Calculated properties

| formula | symmetry | system | functional | remark | result |
|---|---|---|---|---|---|
| hydroxylated α-Al<sub>2</sub>O<sub>3</sub>(1-102) (4.1 terminal OH/nm², 4.1 bridging OH/nm²) | - | surface O atom (bonded to H and Al, and to Hf of the adsorbate; 0.1 Å above the adsorbate-free surface's top heavy atom; one of 2 alike) beside the adsorbed product of the step O-H* + HfCl4 → O-HfCl3* + HCl, 0.82 nm⁻² coverage | r2SCAN on r2SCAN+rVV10 geometries | the product may have lower forms | Bader effective charge of oxygen in the ground state -1.42 e; O Bader charge (core-hole state, incl. hole charge) -0.89 e; initial-state ΔBE(O 1s) range across like atoms (max − min) 0.23 eV |
| dried amorphous SiO2, with strained, exposed Si and 1.4 free OH per nm² | - | O atom (bonded to H and P; accepting an H bond from O, donating an H bond to O; one of 2 alike) of intact adsorbed BuPO3H2, coverage 0.69 per nm² | r2SCAN on r2SCAN+rVV10 geometries | one small patch, and a learned potential made the glass; the surface is metastable, as it has a lower form; at best metastable, as a reacted form is lower | Bader effective charge of oxygen in the ground state -1.48 e; O Bader charge (core-hole state, incl. hole charge) -0.85 e; adsorbate Bader electron gain in the core-hole state (overstates charge transfer) 0.15; initial-state ΔBE(O 1s) range across like atoms (max − min) 0.14 eV |
| bare a-InGaZnO<sub>4</sub> surface | - | surface O atom (bonded to 3 Zn, and to Al of the adsorbate; 1.6 Å below the adsorbate-free surface's top heavy atom) beside intact adsorbed AlEt3, 0.86 nm⁻² coverage | r2SCAN on r2SCAN+rVV10 geometries | one small patch, and a learned potential made the glass; at best metastable, as a reacted form is lower | Bader effective charge of oxygen in the ground state -1.41 e; O Bader charge (core-hole state, incl. hole charge) -0.87 e |
| hydroxylated monoclinic HfO<sub>2</sub> (-111) facet with 2.3 terminal OH and 2.3 μ-OH groups per nm² | - | surface O atom (bonded to 3 Hf, and to Hf of the adsorbate; 1.0 Å below the adsorbate-free surface's top heavy atom) beside the adsorbed product of the step O-H* + HfI4 → O-HfI3* + HI, 0.76 nm⁻² coverage | r2SCAN on r2SCAN+rVV10 geometries | the product may have lower forms | Bader effective charge of oxygen in the ground state -1.34 e; O Bader charge (core-hole state, incl. hole charge) -0.83 e |
| 4H-SiC | - | pair made of a substitutional As impurity at the Si site and a substitutional O impurity at the C site, 4H polytype, charge +1, on the C site with 4 Si at 1.88 to 1.90 Å and the Si site with 4 C at 1.88 to 1.89 Å, atom: O with 3 Si at 1.78 to 1.83 Å, part of the defect | r2SCAN meta-GGA | - | ground-state partial charge on oxygen from Bader analysis -1.71 e |
| monoclinic ZrO<sub>2</sub> | P2<sub>1</sub>/c, monoclinic | substitutional Y impurity at the Zr site, charge -1, atom: O with 2 Zr at 2.00 to 2.10 Å and 1 Y at 2.18 Å, 2.2 Å from the defect | r2SCAN meta-GGA | - | ground-state partial charge on oxygen from Bader analysis -1.31 e; defect-induced change in the Bader charge on oxygen -0.01 e |
| fluorinated anatase TiO2(101), with 5.2 terminal F and 5.2 bridging F per nm² | - | surface O atom (bonded to 3 Ti; 2.5 Å below the surface's top heavy atom; one of 6 alike) | r2SCAN on r2SCAN+rVV10 geometries | - | Bader effective charge of oxygen in the ground state -1.16 e; O Bader charge (core-hole state, incl. hole charge) -0.75 e |
| B4 ZnO | - | pair made of a substitutional Cu impurity at the Zn site and a substitutional Sn impurity at the Zn site, charge +1, atom: O with 1 Sn at 1.95 Å, 2 Zn at 2.01 Å and 1 Cu at 2.31 Å, 2.0 Å from the defect | r2SCAN meta-GGA | - | ground-state partial charge on oxygen from Bader analysis -1.24 e; defect-induced change in the Bader charge on oxygen 0.03 e |
| one additional O atom incorporated in an amorphous W<sub>2</sub>C matrix | - | most stable site in one supercell, with W atoms at 2.04, 2.07, 2.09 and 2.10 Å | r2SCAN meta-GGA | a learned potential made the glass | Bader charge on O -1.24 e; rough estimate of the partial volume of oxygen 7.4 Å³; maximum atomic displacement in the host (occurring for W) 0.40 Å |
| MIM structure with a monoclinic HfO<sub>2</sub>(010) dielectric, TiN(001) electrodes and 3.7 × 10¹⁴ cm⁻² of excess O | - | O atom (bonded to 2 Hf at 1.98 to 2.00 Å and 1 La at 2.21 Å; bonded to the added La; 2.4 Å into the monoclinic HfO2(010) from the electrode's outer plane) at La on Ti's site (0.5 Å outside the electrode's outer plane) in a stack | r2SCAN meta-GGA | one small model of the interface | Bader atomic charge Q<sub>B</sub>(O) in the electronic ground state -1.32 e; change in the atom's electron count on creating its core hole, for bands within about 1 eV of the Fermi level 0.00 |
| clean rutile-SnO<sub>2</sub>(110) slab | - | surface O atom (bonded to 2 Sn, and to Mo of the adsorbate; level with the adsorbate-free surface's top heavy atom) beside the adsorbed product of the step MoO2Cl2 → MoO2Cl* + Cl*, 0.78 nm⁻² coverage | r2SCAN on r2SCAN+rVV10 geometries | the product may have lower forms | Bader effective charge of oxygen in the ground state -1.22 e; O Bader charge (core-hole state, incl. hole charge) -0.78 e |
| hexagonal La2O3 | P-3m1 | interstitial H, charge -1, atom: O with 4 La at 2.36 to 2.48 Å, 4.6 Å from the defect | r2SCAN meta-GGA | - | ground-state partial charge on oxygen from Bader analysis -1.37 e; defect-induced change in the Bader charge on oxygen -0.01 e |
| bixbyite In2O3 | Ia-3 | Te on O's site, charge 0 | r2SCAN meta-GGA | - | Bader charge on a single O atom at 4.3 Å from the defect centre -1.27 e; Bader charge on a single O atom at 4.4 Å from the defect centre -1.27 e; Bader charge on a single O atom at 4.6 Å from the defect centre -1.28 e |
| 0.25 ML O(fcc)/Ir(111)-(2×2) | - | surface O atom (bonded to Ir, and to C of the adsorbate; 0.8 Å above the adsorbate-free surface's top heavy atom) beside intact adsorbed pyrrole, 0.98 nm⁻² coverage | r2SCAN on r2SCAN+rVV10 geometries | a bond of the surface opens | Bader effective charge of oxygen in the ground state -1.08 e; O Bader charge (core-hole state, incl. hole charge) -0.69 e |
| HfZrO4 | Pc | Si on Hf's site, polar orthorhombic phase, Hf and Zr in alternate (001) planes, charge 0 | r2SCAN meta-GGA | - | Bader charge on a single O atom at 1.6 Å from the defect centre -1.51 e; O Bader charge averaged over 2 atoms located 1.7 Å from the center of the defect -1.51 e; Bader charge on a single O atom at 2.4 Å from the defect centre -1.51 e; O Bader charge averaged over 3 atoms located 2.7 Å from the center of the defect -1.28 e; Bader charge on a single O atom at 3.0 Å from the defect centre -1.30 e; Bader charge on a single Zr atom at 3.4 Å from the defect centre 2.65 e |
| bare Ru(0001) | - | O atom (in ClMoO; bonded to Mo, and to Ru of the surface) of reacted MoOCl4 (split into ClMoO (on Ru) and 3 × Cl (on Ru)), coverage 0.99 per nm² | r2SCAN on r2SCAN+rVV10 geometries | other products may be lower | Bader effective charge of oxygen in the ground state -0.90 e; O Bader charge (core-hole state, incl. hole charge) -0.66 e; adsorbate Bader electron gain in the core-hole state (overstates charge transfer) 0.90 |
| amorphous Si<sub>3</sub>N<sub>4</sub> with NH<sub>2</sub> and NH surface densities of 4.3 and 4.3 nm⁻², respectively | - | O atom (bonded to O, and to N of the surface) of intact adsorbed O3, 0.86 nm⁻² coverage | r2SCAN on r2SCAN+rVV10 geometries | one small patch, and a learned potential made the glass; the surface is metastable, as it has a lower form; at best metastable, as a reacted form is lower; less sure, as electrons probably drifted into a level that the hole pulls down | O Bader charge (core-hole state, incl. hole charge) -0.21 e; adsorbate Bader electron gain in the core-hole state (overstates charge transfer) 0.62 |
| beta-Ga<sub>2</sub>O<sub>3</sub> | - | pair made of a substitutional Ge impurity at the Ga site and an O self-interstitial, net charge +1, Ga and O sites with Ga–O bond lengths of 1.94–2.08 Å (×6) and 1.84–1.94 Å (×3) respectively | r2SCAN meta-GGA | - | Bader charge on a single O atom at 0.9 Å from the defect centre -0.67 e; O Bader charge averaged over 2 atoms of the type with the lower signed value among 2 types 2.0 Å from the defect center -1.29 e; O QTAIM charge (single atom, 2.0 Å from the defect centre, higher-valued of 2 site types there) -0.72 e; Bader charge on a single O atom at 2.2 Å from the defect centre -1.30 e; Bader charge on a single O atom at 2.3 Å from the defect centre -1.29 e; Bader charge on a single O atom at 2.8 Å from the defect centre -1.31 e |
| bare TiN(100) | - | O atom (bonded to C, and to Ti of the surface) of intact adsorbed MeCHO, coverage 0.86 per nm² | r2SCAN on r2SCAN+rVV10 geometries | - | Bader effective charge of oxygen in the ground state -1.09 e; O Bader charge (core-hole state, incl. hole charge) -0.71 e; adsorbate Bader electron gain in the core-hole state (overstates charge transfer) 0.61 |